Simulation summary

Zn4B2S6O25 in P-3 / DFT-r2SCAN / 15 component of the elastic stiffness tensor in Voigt notation -0.5 GPa
WO<sub>2</sub>F in #7 / r2SCAN+U / 11 component of the elastic stiffness tensor in Voigt notation 97.6 GPa / 12 component of the elastic stiffness tensor in Voigt notation 49.2 GPa / 13 component of the elastic stiffness tensor in Voigt notation 1.5 GPa / 22 component of the elastic stiffness tensor in Voigt notation 98.5 GPa / 23 component of the elastic stiffness tensor in Voigt notation -5.1 GPa / 33 component of the elastic stiffness tensor in Voigt notation 462 GPa